Calculated properties

β-Si3N4 [P63/m], vacancy of N next to interstitial H, charge -3, spin 1/2, on the N site with 3 Si at a mean 1.74 Å, about Cs symmetry, nucleus: Si with 4 N at 1.69 to 1.77 Å, 3.41 Å from the atom with the most spin by HSE (remark: the isotropic part lacks core polarization) → isotropic hyperfine interaction with the ²⁹Si nucleus -44.3 MHz, silicon-29 dipolar hyperfine coupling constant (A∥ − A_iso)/2 -2.20 MHz
O vacancy with added 2 H near the interface of orthorhombic Hf0.5Zr0.5O2(100) on amorphous SiO2, in o-Hf₀.₅Zr₀.₅O₂, 0.7 Å away from interface 1 by TASK (remark: one site in one model; the same calculation in HSE06 missed its lab check) → E_t − E_V (+2/0, o-Hf₀.₅Zr₀.₅O₂) 3.77 eV
MIM capacitor stack with an amorphous Al₂O₃ dielectric, W(110) electrodes and 6.2 added O atoms per nm², the stack's interface 2 by r²SCAN (remark: one small model of the interface) → W–O bond density at the electrode/oxide interface 27.3 per nm², arithmetic mean of the W-O bond lengths linking the electrode to the oxide 2.18 Å
single tungsten adatom on the (321) surface of body-centered cubic tungsten, unreconstructed surface by GGA-PBEsol (remark: not checked against measurements) → bulk-referenced formation energy 0.80 eV
LaZn4 [Cmcm], r2SCAN structure, axes c < a < b by PBEsol + Boltzmann transport with a constant mean free path (remark: not checked against measurements) → orbital contribution to the transverse MR ratio (3-axis avg., B·λ = 100 T·nm) 3.2 %, orbital contribution to the transverse MR ratio (3-axis avg., B·λ = 1000 T·nm) 57 %, orbital Δρ/ρ (B ∥ I, three-axis average, Bℓ = 100 T nm) 1.4 %, orbital Δρ/ρ (B ∥ I, three-axis average, Bℓ = 1000 T nm) 19 %
Cd-doped InP (F-43m, 6.25% of In sites substituted, 1.2×10²¹ cm⁻³), neutral impurity under periodic boundary conditions, site-symmetry group -43m, cell constrained to the undoped r2SCAN+rVV10 lattice by r²SCAN (remark: not checked against measurements) → mean bond distance between the cadmium atom and its first neighbours 2.546 Å, displacement of the Cd atom from its ideal lattice site 0.00 Å, average nearest-neighbor distance of the replaced atom in the undoped crystal 2.549 Å
reaction HCl* → Cl* + H* on Co/Si-terminated CoSi(100) precovered with 8.5 Cl per nm², A = 1.17 nm² by RPBE//rev-vdW-DF2 (remark: the surface itself rearranges; the layer rearranges into a higher form than its reference, and a lower one may exist) → transition-state energy relative to the separately adsorbed products 0.42 eV
amorphous InZnO_x (In/Zn = 1/2), In atom (bonded to 5 O; to 6 O without the defect; 2.38 Å from the defect) at an O vacancy (charge +2; the missing O was bonded to 1 In and 3 Zn; nearest metals Zn at 2.0 Å, Zn at 2.2 Å, In at 2.4 Å, Zn at 2.7 Å and Zn at 3.3 Å) by HSE06 on r²SCAN geometries (remark: such values missed their lab check, which had only other elements; a learned potential made the glass; includes a lasting rearrangement of the glass) → nuclear quadrupole interaction constant C_Q(¹¹⁵In) 307 MHz